Computed values

Crystal	Symmetry	System	Theory	Result	expt.
CuInS₂	R3m	(112̄0) surface plane, 3.9 Å film	N12-SX	calculated minimum direct band gap 2.485 eV	bulk CuInS2 (chalcopyrite, I-42d): band gap 1.5 eV (298 K)
GeO	Imm2	sheet, 1 layer	rVV10	enthalpy of formation -1.21 eV/atom	-